Relaxed structures from a DFT study of interstitial Cu at the Ga core of the perfect 60° dislocation in GaAs (F-43m)

They can include metastable forms and reference structures, such as a clean host or a free molecule. Learned potentials proposed many of the starting structures, and made any amorphous part.

The defect in the dipole's cell (As288CuGa288, charge +3), relaxed in r2SCAN:
577
Lattice="18.9511 -19.7375 -0.8986 22.6495 19.7375 0.508 0 0 16.0337" pbc="T T T"
As 24.814 -0.424 -0.227
As 23.002 -3.702 0.003
Ga 18.326 -2.874 -0.014
Ga 25.307 -2.861 0.01
Ga 23.18 -6.167 0.133
As 16.085 -3.75 0.076
As 20.654 -16.858 0.213
Ga 23.032 -16.021 0.207
As 23.194 -13.554 0.236
As 25.608 -10.269 0.227
Ga 20.931 -9.45 0.218
As 20.872 -6.987 0.155
As 27.954 -6.914 0.2
Ga 16.266 -6.191 0.217
As 30.318 -3.422 0.166
Ga 16.126 -16.033 0.267
As 16.278 -13.58 0.33
Ga 25.557 -12.761 0.25
Ga 18.584 -12.739 0.265
As 18.625 -10.282 0.266
Ga 27.953 -9.435 0.268
Ga 30.288 -5.977 0.271
Ga 14.07 -9.482 0.385
As 14.009 -7.059 0.387
Ga 11.642 -3.011 0.405
As 11.134 -0.639 0.38
As 11.786 -10.292 0.515
Ga 32.848 -2.728 0.504
Ga 9.476 -6.368 0.621
As 7.164 -7.051 0.73
As 9.47 -3.986 0.75
As 40.45 -0.439 0.675
As 33.461 -0.308 0.717
Ga 35.893 0.453 0.69
As 36.46 2.868 0.843
Ga 5.176 -2.856 0.881
Ga 32.138 3.958 1.019
Ga 34.445 7.041 0.965
As 5.711 -0.439 1.075
Ga 8.133 0.337 1.067
Ga 1.216 0.443 1.052
As 8.822 2.748 1.138
As 32.134 6.347 1.067
As 29.904 3.105 1.175
As 11.313 6.008 1.248
Ga 29.816 10.28 1.171
Ga 11.353 3.456 1.265
Ga 13.647 6.928 1.324
Ga 27.561 7.075 1.254
As 13.656 9.454 1.272
As 27.523 9.493 1.266
Ga 16.003 10.269 1.349
Ga 25.337 13.581 1.346
Ga 25.433 3.754 1.438
As 18.402 6.154 1.411
As 25.308 6.195 1.367
Ga 20.709 6.982 1.41
As 20.67 9.444 1.38
Ga 22.974 10.28 1.356
As 23.031 12.738 1.385
As 16.069 12.758 1.357
Ga 18.43 13.553 1.398
As 25.511 16.036 1.427
As 14.438 -0.535 1.542
As 16.247 2.84 1.463
As 23.201 2.862 1.515
Ga 18.551 3.689 1.496
As 18.637 16.018 1.469
Ga 21.01 16.862 1.471
As 21.351 -0.436 1.748
Ga 16.669 0.393 1.666
Ga 23.609 0.423 1.733
As 28.262 -0.352 1.775
As 19.506 -3.712 2.013
Ga 21.785 -2.877 1.977
As 26.594 -3.652 2.053
Ga 14.923 -2.918 2.06
Ga 28.938 -2.766 2.109
Ga 30.253 0.902 2.103
Ga 19.54 -16.021 2.22
Ga 22.043 -12.731 2.239
As 22.094 -10.265 2.226
Ga 24.424 -9.45 2.22
As 17.418 -7.01 2.222
As 24.385 -6.973 2.154
Ga 19.698 -6.168 2.151
Ga 26.711 -6.133 2.18
As 17.201 -16.883 2.259
As 19.712 -13.562 2.263
Ga 15.184 -12.729 2.347
As 29.117 -10.314 2.29
Ga 17.486 -9.458 2.274
As 31.471 -6.88 2.299
As 15.201 -10.295 2.376
Ga 12.871 -6.265 2.407
Ga 33.849 -6.122 2.45
As 12.74 -3.853 2.392
Ga 10.64 -9.523 2.541
As 34.009 -3.636 2.5
As 10.613 -7.125 2.599
Ga 36.447 -2.862 2.567
As 36.965 -0.432 2.675
Ga 39.352 0.422 2.671
Ga 6.077 -6.211 2.758
Ga 8.463 -3.089 2.793
Ga 32.561 0.727 2.797
As 6.164 -3.78 2.862
Ga 35.463 3.79 2.867
As 35.542 6.21 2.949
As 33.175 3.078 2.991
As 9.047 -0.723 3.093
As 2.279 -0.416 3.052
Ga 4.655 0.439 3.079
As 5.208 2.866 3.109
Ga 7.654 3.626 3.136
Ga 30.999 7.109 3.095
Ga 28.758 3.909 3.187
As 7.76 6.117 3.16
As 28.717 6.311 3.242
Ga 10.138 6.894 3.232
As 30.967 9.51 3.151
As 12.663 2.711 3.308
Ga 12.483 10.324 3.254
Ga 26.4 10.291 3.293
As 26.432 12.73 3.336
Ga 13.143 0.245 3.425
As 26.595 2.916 3.438
Ga 14.982 3.642 3.422
As 14.874 6.129 3.353
As 21.88 6.16 3.42
Ga 17.202 6.967 3.4
Ga 24.159 7.01 3.374
As 17.179 9.445 3.363
As 24.113 9.457 3.356
Ga 19.508 10.262 3.383
As 19.574 12.73 3.401
Ga 21.904 13.563 3.397
Ga 24.441 16.888 3.444
As 19.759 2.86 3.526
Ga 22.036 3.704 3.505
As 22.105 16.022 3.468
As 17.888 -0.44 3.716
Ga 20.151 0.414 3.712
Ga 27.03 0.497 3.726
As 24.809 -0.431 3.777
As 23.003 -3.705 4.01
Ga 18.325 -2.874 3.993
Ga 25.311 -2.867 4.012
Ga 23.177 -6.169 4.141
As 16.085 -3.75 4.084
As 20.646 -16.859 4.219
Ga 23.027 -16.022 4.214
As 23.191 -13.556 4.243
As 25.606 -10.271 4.235
Ga 20.929 -9.451 4.227
As 20.87 -6.989 4.164
As 27.954 -6.917 4.207
Ga 16.266 -6.191 4.225
As 30.329 -3.431 4.185
Ga 16.127 -16.034 4.275
As 16.279 -13.581 4.337
Ga 25.555 -12.762 4.257
Ga 18.583 -12.74 4.273
As 18.624 -10.283 4.274
Ga 27.952 -9.437 4.274
Ga 30.294 -5.988 4.272
Ga 14.07 -9.482 4.393
As 14.009 -7.059 4.395
Ga 11.641 -3.013 4.414
As 11.135 -0.641 4.388
As 11.786 -10.291 4.524
Ga 32.869 -2.746 4.498
Ga 9.476 -6.371 4.63
As 7.164 -7.058 4.739
As 40.421 -0.434 4.672
As 33.519 -0.331 4.74
Ga 35.92 0.443 4.695
As 9.469 -3.988 4.759
As 36.466 2.865 4.848
Ga 5.179 -2.855 4.888
Ga 32.138 3.967 5.022
Ga 34.445 7.042 4.972
As 5.717 -0.44 5.082
Ga 8.137 0.338 5.075
Ga 1.198 0.443 5.056
As 8.823 2.748 5.146
As 32.133 6.353 5.078
As 29.902 3.107 5.17
Ga 29.817 10.271 5.179
Ga 11.354 3.457 5.273
As 11.313 6.007 5.256
Ga 13.647 6.928 5.333
Ga 27.574 7.045 5.279
As 13.654 9.45 5.279
As 27.53 9.472 5.285
Ga 25.448 3.748 5.435
As 18.401 6.153 5.418
As 25.312 6.188 5.375
Ga 20.707 6.981 5.417
As 20.669 9.443 5.387
Ga 15.999 10.273 5.356
Ga 22.973 10.279 5.365
As 23.032 12.736 5.391
As 16.061 12.764 5.36
Ga 18.422 13.557 5.404
Ga 25.337 13.584 5.352
As 25.515 16.037 5.432
As 16.244 2.839 5.471
As 23.211 2.861 5.523
Ga 18.548 3.688 5.503
As 18.618 16.024 5.468
Ga 20.995 16.865 5.475
As 14.437 -0.536 5.55
Ga 16.668 0.392 5.673
Ga 23.609 0.422 5.738
As 21.35 -0.437 5.754
As 28.257 -0.358 5.78
As 19.503 -3.713 6.019
Ga 21.781 -2.878 5.98
Ga 30.261 0.887 6.046
As 26.59 -3.656 6.06
Ga 14.922 -2.92 6.069
Ga 28.933 -2.769 6.111
Ga 19.541 -16.02 6.23
Ga 22.043 -12.732 6.247
As 22.093 -10.266 6.234
Ga 24.424 -9.452 6.228
As 17.417 -7.011 6.231
As 24.383 -6.975 6.161
Ga 19.696 -6.169 6.159
Ga 26.709 -6.135 6.183
As 17.202 -16.881 6.269
As 19.712 -13.562 6.272
As 29.116 -10.314 6.297
Ga 17.485 -9.459 6.282
As 31.471 -6.883 6.308
Ga 15.184 -12.729 6.354
As 15.2 -10.296 6.384
Ga 12.87 -6.266 6.415
As 12.739 -3.854 6.401
Ga 33.849 -6.125 6.46
As 34.005 -3.636 6.518
Ga 10.639 -9.527 6.55
As 10.612 -7.129 6.609
Ga 36.446 -2.866 6.579
As 36.966 -0.434 6.694
Ga 39.357 0.424 6.688
Ga 6.077 -6.211 6.764
Ga 8.463 -3.089 6.802
Ga 32.557 0.729 6.761
As 6.163 -3.78 6.871
Ga 35.466 3.792 6.866
As 2.283 -0.416 7.048
As 33.179 3.073 6.99
As 35.541 6.21 6.956
As 9.047 -0.723 7.102
Ga 4.657 0.44 7.08
As 5.209 2.866 7.114
Ga 7.655 3.626 7.143
Ga 30.998 7.103 7.107
Ga 28.792 3.835 7.233
As 7.76 6.116 7.167
Ga 10.139 6.894 7.239
As 30.965 9.504 7.163
As 12.663 2.711 7.317
As 28.735 6.258 7.271
Ga 12.483 10.322 7.262
Ga 26.396 10.298 7.294
As 26.429 12.735 7.342
Ga 13.143 0.245 7.434
Ga 14.982 3.642 7.432
As 14.874 6.128 7.362
As 21.877 6.159 7.426
Ga 17.202 6.966 7.407
Ga 24.157 7.005 7.38
As 17.179 9.444 7.367
As 24.112 9.454 7.362
Ga 19.508 10.261 7.389
As 19.576 12.728 7.402
Ga 21.905 13.563 7.401
Ga 24.443 16.889 7.447
As 19.759 2.859 7.532
As 26.594 2.92 7.451
Ga 22.035 3.703 7.508
As 22.109 16.022 7.464
As 17.885 -0.441 7.723
Ga 20.148 0.412 7.717
Ga 27.021 0.513 7.72
As 24.806 -0.431 7.783
As 22.993 -3.707 8.014
Ga 18.325 -2.875 8.001
Ga 25.295 -2.868 8.009
Ga 23.177 -6.171 8.148
As 16.084 -3.752 8.092
As 20.656 -16.857 8.225
Ga 23.034 -16.021 8.221
As 25.607 -10.271 8.243
Ga 20.93 -9.451 8.235
As 20.87 -6.99 8.172
As 27.95 -6.918 8.213
Ga 16.264 -6.193 8.233
As 30.306 -3.433 8.198
Ga 16.132 -16.03 8.286
As 16.279 -13.578 8.346
As 23.194 -13.554 8.251
Ga 25.557 -12.761 8.265
Ga 18.585 -12.739 8.282
As 18.625 -10.283 8.283
Ga 27.952 -9.438 8.28
Ga 30.285 -5.987 8.271
Ga 14.067 -9.486 8.401
As 14.007 -7.063 8.403
Ga 11.642 -3.013 8.423
As 11.134 -0.641 8.398
As 11.782 -10.299 8.533
Ga 32.837 -2.757 8.509
Ga 9.475 -6.37 8.638
As 7.163 -7.054 8.746
As 40.459 -0.44 8.665
As 33.475 -0.326 8.734
Ga 35.926 0.462 8.707
As 9.469 -3.988 8.767
Ga 5.176 -2.854 8.896
As 36.462 2.877 8.858
Ga 32.138 3.945 9.02
Ga 34.441 7.032 8.981
As 5.711 -0.438 9.09
Ga 8.133 0.338 9.083
Ga 1.222 0.444 9.057
As 32.127 6.334 9.09
As 8.822 2.749 9.154
As 29.952 2.982 9.244
Ga 29.814 10.276 9.185
Ga 11.353 3.457 9.282
As 11.313 6.008 9.265
Ga 13.647 6.928 9.343
Ga 27.563 7.062 9.267
As 13.656 9.453 9.288
As 27.524 9.484 9.282
As 18.401 6.153 9.426
As 25.31 6.186 9.381
Ga 20.707 6.981 9.425
As 20.668 9.444 9.395
Ga 16.004 10.266 9.362
Ga 22.972 10.28 9.372
As 23.03 12.738 9.399
As 16.072 12.754 9.361
Ga 18.433 13.549 9.409
Ga 25.335 13.586 9.36
As 25.51 16.039 9.441
As 16.246 2.839 9.479
As 23.202 2.861 9.529
Ga 18.549 3.688 9.511
Ga 25.439 3.742 9.45
As 18.643 16.015 9.462
Ga 21.016 16.862 9.477
As 14.438 -0.536 9.559
Ga 16.669 0.392 9.682
Ga 23.6 0.422 9.741
As 21.345 -0.439 9.761
As 28.217 -0.348 9.777
As 19.502 -3.714 10.029
Ga 21.781 -2.879 9.991
As 26.556 -3.66 10.059
Ga 14.923 -2.92 10.077
Ga 28.872 -2.751 10.094
Ga 19.553 -16.017 10.236
As 22.095 -10.265 10.243
Ga 24.425 -9.45 10.236
As 17.416 -7.012 10.239
As 24.383 -6.975 10.171
Ga 19.696 -6.17 10.167
Ga 26.706 -6.133 10.187
As 17.217 -16.876 10.274
As 19.718 -13.559 10.28
Ga 22.047 -12.73 10.255
As 29.118 -10.308 10.306
Ga 17.484 -9.46 10.29
As 31.487 -6.868 10.301
Ga 30.246 0.775 10.308
Ga 15.185 -12.73 10.363
As 15.198 -10.296 10.393
Ga 12.87 -6.266 10.424
As 12.74 -3.854 10.409
Ga 33.874 -6.141 10.463
As 34.054 -3.656 10.483
Ga 10.639 -9.526 10.558
As 10.612 -7.128 10.616
Ga 36.493 -2.874 10.574
As 37.036 -0.443 10.66
Ga 39.407 0.426 10.673
Ga 6.076 -6.21 10.773
Ga 8.462 -3.089 10.81
Ga 32.787 0.754 10.834
As 6.162 -3.779 10.878
Ga 35.477 3.791 10.887
As 33.161 3.122 11.03
As 35.538 6.211 10.968
As 9.046 -0.723 11.11
As 2.28 -0.413 11.064
Ga 4.656 0.44 11.093
As 5.21 2.868 11.124
Ga 30.991 7.108 11.111
Ga 7.656 3.627 11.153
Ga 28.771 3.882 11.208
As 7.762 6.119 11.176
Ga 10.14 6.895 11.249
As 30.964 9.509 11.167
As 12.664 2.711 11.325
As 28.718 6.291 11.25
Ga 12.486 10.32 11.274
Ga 26.395 10.298 11.301
As 26.429 12.735 11.349
Ga 13.143 0.245 11.443
Ga 14.983 3.641 11.44
As 14.875 6.127 11.37
As 21.878 6.159 11.434
Ga 17.203 6.965 11.416
Ga 24.157 7.007 11.386
As 17.18 9.443 11.378
As 24.111 9.456 11.369
Ga 19.509 10.261 11.399
As 19.577 12.728 11.415
Ga 21.906 13.564 11.412
As 19.758 2.859 11.541
As 26.594 2.909 11.454
Ga 22.033 3.703 11.518
As 22.107 16.024 11.479
Ga 24.442 16.891 11.458
As 17.888 -0.441 11.733
Ga 20.151 0.413 11.729
Ga 26.994 0.486 11.748
As 24.78 -0.437 11.791
As 22.993 -3.709 12.027
Ga 18.326 -2.874 12.011
Ga 25.295 -2.868 12.03
Cu 31.299 -0.933 11.986
As 16.086 -3.75 12.102
As 20.655 -16.856 12.237
Ga 23.035 -16.019 12.231
Ga 20.932 -9.449 12.244
As 20.869 -6.989 12.181
As 27.963 -6.883 12.223
Ga 16.266 -6.191 12.242
Ga 23.176 -6.171 12.159
As 30.292 -3.25 12.167
Ga 16.16 -16.013 12.293
As 23.197 -13.55 12.261
Ga 25.562 -12.755 12.275
Ga 18.593 -12.732 12.29
As 18.627 -10.278 12.291
As 25.614 -10.259 12.252
Ga 27.964 -9.425 12.292
Ga 30.329 -6.006 12.284
As 16.288 -13.567 12.355
Ga 14.07 -9.482 12.411
As 14.009 -7.059 12.412
Ga 11.642 -3.013 12.431
As 11.134 -0.64 12.405
As 11.785 -10.29 12.542
Ga 33.085 -2.747 12.524
Ga 9.475 -6.369 12.646
As 40.44 -0.433 12.691
Ga 36.128 0.484 12.696
As 7.163 -7.054 12.754
As 9.469 -3.987 12.775
As 33.736 -0.338 12.793
Ga 5.176 -2.854 12.905
As 36.499 2.903 12.871
Ga 34.444 7.043 12.994
As 5.713 -0.439 13.099
Ga 8.134 0.338 13.092
Ga 1.212 0.445 13.074
Ga 32.104 3.985 13.074
As 32.127 6.367 13.098
As 8.822 2.749 13.163
As 29.879 3.108 13.214
Ga 29.815 10.275 13.194
Ga 11.354 3.456 13.29
As 11.314 6.008 13.274
Ga 27.564 7.061 13.276
As 13.658 9.451 13.297
As 27.525 9.484 13.288
Ga 25.44 3.746 13.447
As 18.402 6.153 13.435
As 25.309 6.189 13.387
Ga 13.649 6.925 13.351
Ga 20.708 6.981 13.433
As 20.669 9.443 13.404
Ga 16.005 10.266 13.374
Ga 22.973 10.28 13.38
As 23.031 12.738 13.408
As 16.073 12.756 13.379
Ga 18.433 13.552 13.422
Ga 25.336 13.586 13.368
As 25.511 16.039 13.45
As 16.246 2.839 13.488
As 23.204 2.861 13.538
Ga 18.55 3.688 13.52
As 18.636 16.02 13.486
Ga 21.011 16.867 13.492
As 14.438 -0.535 13.567
Ga 16.67 0.392 13.691
As 21.348 -0.437 13.775
As 28.218 -0.326 13.811
Ga 23.605 0.423 13.764
Ga 30.321 0.799 13.786
As 19.504 -3.713 14.039
Ga 21.783 -2.878 14.003
As 26.577 -3.652 14.079
Ga 14.924 -2.919 14.086
Ga 28.894 -2.721 14.14
Ga 19.551 -16.018 14.249
Ga 24.426 -9.448 14.246
As 17.416 -7.011 14.248
As 24.387 -6.972 14.178
Ga 19.696 -6.169 14.177
Ga 26.711 -6.127 14.21
As 17.214 -16.877 14.289
As 19.717 -13.559 14.289
Ga 22.047 -12.729 14.265
As 22.096 -10.263 14.251
As 29.118 -10.308 14.316
Ga 17.485 -9.459 14.3
As 31.481 -6.866 14.336
Ga 15.183 -12.731 14.373
As 15.199 -10.297 14.401
Ga 12.871 -6.264 14.432
As 12.74 -3.852 14.418
Ga 33.866 -6.135 14.479
Ga 10.64 -9.522 14.568
As 10.613 -7.124 14.625
As 34.045 -3.65 14.576
Ga 36.482 -2.866 14.602
As 37.01 -0.436 14.738
Ga 39.389 0.426 14.716
Ga 32.587 0.699 14.727
Ga 6.076 -6.21 14.781
Ga 8.462 -3.089 14.818
As 6.162 -3.779 14.887
Ga 35.455 3.783 14.895
As 33.16 3.063 15.009
As 35.538 6.205 14.973
As 9.046 -0.723 15.119
As 2.28 -0.415 15.074
Ga 4.656 0.44 15.101
As 5.209 2.867 15.133
Ga 30.991 7.117 15.129
Ga 7.656 3.627 15.161
Ga 28.751 3.895 15.238
As 7.762 6.119 15.185
As 30.964 9.516 15.179
As 12.664 2.712 15.333
As 28.716 6.303 15.269
Ga 10.14 6.895 15.256
Ga 12.485 10.321 15.277
Ga 26.395 10.299 15.308
Ga 14.983 3.641 15.449
As 14.876 6.127 15.379
As 21.878 6.16 15.444
Ga 17.204 6.966 15.425
Ga 24.158 7.007 15.396
As 17.181 9.444 15.388
As 24.112 9.456 15.378
Ga 19.51 10.261 15.408
As 19.577 12.728 15.426
As 26.429 12.736 15.357
Ga 21.906 13.564 15.421
Ga 13.143 0.245 15.451
As 26.577 2.933 15.472
Ga 22.035 3.705 15.526
As 22.107 16.023 15.489
Ga 24.443 16.888 15.469
As 19.759 2.86 15.55
As 17.887 -0.44 15.742
Ga 20.149 0.413 15.739
Ga 27.027 0.533 15.772
